formula & system & method & remark & segregation energy from an interstitial site in bulk CoSi2 (negative if bound) (mean per solute atom) [eV] \\
\hline
S at the asymmetric 61.9° grain boundary (1 -5 5)/(-7 -1 1) (Σ17) in fluorite CoSi2 & lowest arrangement found, 3.96 solute atoms per nm² & r²SCAN & not checked against measurements; the solute changed the boundary's structure; counted from an added atom in the bulk, though it's lower there on a host's site & -1.36 \\